Task: estimate the PBEsol result for hexagonal tungsten monocarbide (on the lattice of WN).
Answer: min. optical phonon freq. at Γ (imag. as negative) 583.5 cm⁻¹

Q: What does PET-MAD-S 1.6 (machine-learned potential) give for Ta$_6$CN$_5$ [P2/m]?
A: The min. optical phonon freq. at Γ (imag. as negative) is -242.7 cm⁻¹.

Task: estimate the MACE-MPA-0 (machine-learned potential) result for BaPbHfZrO$_6$ [Pmmm].
Answer: min. optical phonon freq. at Γ (imag. as negative) -101.5 cm⁻¹

Q: What does SevenNet-0 (machine-learned potential) give for V$_4$CN$_3$ [Cmmm] (remark: doubtful: it relaxed to a cell whose proportions differ from the given one's by over 8%)?
A: The min. optical phonon freq. at Γ (imag. as negative) is -153.5 cm⁻¹.

Q: What does PBEsol give for FeSe2 [Pa-3]?
A: The min. optical phonon freq. at Γ (imag. as negative) is 144.1 cm⁻¹.

Task: estimate the PBEsol result for SrTl [Pm-3m] (-1.2% biaxial strain in the (001) plane).
Answer: min. optical phonon freq. at Γ (imag. as negative) 93.87 cm⁻¹

Q: What does PET-OMat-S (machine-learned potential) give for a two-dimensional structure of molybdenum(IV) telluride (-2.4% biaxial strain in its plane)?
A: The min. optical phonon freq. at Γ (imag. as negative) is 115.2 cm⁻¹.

Q: What does EAM (force field) give for L10 NiFe [P4/mmm]?
A: The min. optical phonon freq. at Γ (imag. as negative) is 200.1 cm⁻¹.

Q: What does PET-OMat-S (machine-learned potential) give for Mg4OsN4 [P-43m]?
A: The min. optical phonon freq. at Γ (imag. as negative) is 120.9 cm⁻¹.

Task: estimate the PET-OMat-S (machine-learned potential) result for PdNi$_3$Ge$_2$Si$_2$ [Pm].
Answer: min. optical phonon freq. at Γ (imag. as negative) 107.1 cm⁻¹

Q: What does MACE-MPA-0 (machine-learned potential) give for Ni$_2$CuAg [F-43m]?
A: The min. optical phonon freq. at Γ (imag. as negative) is 142.5 cm⁻¹.

Task: estimate the PBEsol result for Mg2ZnO3 [P-3m1].
Answer: min. optical phonon freq. at Γ (imag. as negative) 137.9 cm⁻¹, average high-frequency dielectric constant 3.796, zero-frequency electronic refractive index (directional average) 1.948 and optical birefringence (extraordinary minus ordinary) -0.021

Q: What does PBEsol give for hexagonal close-packed elemental lithium (remark: doubtful)?
A: The min. optical phonon freq. at Γ (imag. as negative) is 125.7 cm⁻¹.

Task: estimate the PBEsol result for NaNbSe2 [P63/mmc] (-1.2% biaxial strain in the (0001) plane).
Answer: min. optical phonon freq. at Γ (imag. as negative) 39.30 cm⁻¹

Q: What does PET-OMat-S (machine-learned potential) give for Ru$_4$GeV [P-6]?
A: The min. optical phonon freq. at Γ (imag. as negative) is 43.93 cm⁻¹.

Q: What does MACE-MPA-0 (machine-learned potential) give for WIr$_3$O$_8$ [Cmmm]?
A: The min. optical phonon freq. at Γ (imag. as negative) is 112.4 cm⁻¹.

Task: estimate the MACE-MPA-0 (machine-learned potential) result for chalcopyrite CGSe (+1% uniaxial strain along [110], other dimensions held).
Answer: min. optical phonon freq. at Γ (imag. as negative) 64.66 cm⁻¹

Q: What does PBE+D3 give for beta-gallium monosulfide (+3% biaxial strain in the (0001) plane)?
A: The min. optical phonon freq. at Γ (imag. as negative) is 23.04 cm⁻¹.

Task: estimate the PBE result for ZrWN [P3m1].
Answer: min. optical phonon freq. at Γ (imag. as negative) 127.7 cm⁻¹

Task: estimate the GFN1-xTB (tight binding) result for B$_2$NP [P3m1].
Answer: min. optical phonon freq. at Γ (imag. as negative) 267.0 cm⁻¹

Q: What does PBEsol give for silver fluosilicate [Fm-3m]?
A: The min. optical phonon freq. at Γ (imag. as negative) is -91.41 cm⁻¹, the average high-frequency dielectric constant is 2.705, the zero-frequency electronic refractive index (directional average) is 1.645 and the optical birefringence (extraordinary minus ordinary) is 0.000.

Q: What does MACE-MPA-0 (machine-learned potential) give for ZrMoS$_2$ [Pmm2]?
A: The min. optical phonon freq. at Γ (imag. as negative) is 93.47 cm⁻¹.

Task: estimate the LDA result for CsCl-type AlRu (-2% uniaxial strain along [111]).
Answer: min. optical phonon freq. at Γ (imag. as negative) 315.4 cm⁻¹

Task: estimate the PET-OMAD-S (machine-learned potential) result for TiSiC$_2$ [P3m1].
Answer: min. optical phonon freq. at Γ (imag. as negative) 66.06 cm⁻¹

Q: What does EAM (force field) give for L12 Pt$_3$Ag (+1.5% biaxial strain in the (110) plane)?
A: The min. optical phonon freq. at Γ (imag. as negative) is 92.09 cm⁻¹.

Q: What does PBEsol give for CdHgSSe [P3m1] (+0.8% uniaxial strain along [0001])?
A: The min. optical phonon freq. at Γ (imag. as negative) is 27.30 cm⁻¹.

Task: estimate the MACE-MPA-0 (machine-learned potential) result for GeHfO4 [P321].
Answer: min. optical phonon freq. at Γ (imag. as negative) -34.50 cm⁻¹

Task: estimate the r2SCAN+D3(BJ)-ATM result for rutile SnO2 [P42/mnm].
Answer: min. optical phonon freq. at Γ (imag. as negative) 114.1 cm⁻¹

Q: What does SevenNet-l3i5 (machine-learned potential) give for Ag2CuSn [Pmm2]?
A: The min. optical phonon freq. at Γ (imag. as negative) is 48.48 cm⁻¹.

Task: estimate the PBE+D3(BJ) result for zinc monoxide.
Answer: min. optical phonon freq. at Γ (imag. as negative) 92.14 cm⁻¹

Task: estimate the PET-MAD-S 1.6+D3(BJ) (machine-learned potential) result for Ba$_2$SnPbO$_6$ [Fm-3m].
Answer: min. optical phonon freq. at Γ (imag. as negative) -91.51 cm⁻¹

Q: What does PET-OMAD-S (machine-learned potential) give for a two-dimensional structure of MoSeTe?
A: The min. optical phonon freq. at Γ (imag. as negative) is 134.7 cm⁻¹.